{"formula": "BaPtSn2Ge", "sg": "I4mm", "xc": "r²SCAN", "volume per atom [Å³/atom]": 25.2}
{"formula": "CsHgScTe3", "sg": "Cmcm", "xc": "r2SCAN+rVV10", "volume per atom [Å³/atom]": 34.8}
{"formula": "Zr6AuZn5", "sg": "Immm", "xc": "r²SCAN", "volume per atom [Å³/atom]": 18.7}
{"formula": "ScPaBr6", "sg": "C2/m", "xc": "r2SCAN+rVV10", "volume per atom [Å³/atom]": 32.1}